Computed values

We ran optB88-vdW//r2SCAN+rVV10 on the reaction MoO2Cl2 → MoO2Cl* + Cl* (opening one of the surface's Si-Si bonds) on dimerized Si(100)-(2×1) surface saturated with one H atom per dimer atom (1.18 nm² cell) (remark: r2SCAN+rVV10 missed its lab check on barriers; a lower path may exist; a lower, reacted state exists; a spin crossing wasn't calculated; other bonds change too) and found that its activation barrier (from the adsorbed state) is 1.18 eV.

We ran ωB97M-V//r2SCAN+rVV10 on the reaction OH* + HCOOH → O2CH* + H2O on amorphous Al2O3 with 7.2 OH per nm² (1.11 nm² cell) (remark: r2SCAN+rVV10 missed its lab check on barriers; includes a surface proton's move; one patch of a glass that a learned potential made; the slab has a lower form) and found that its activation barrier (from the adsorbed state) is 0.07 eV.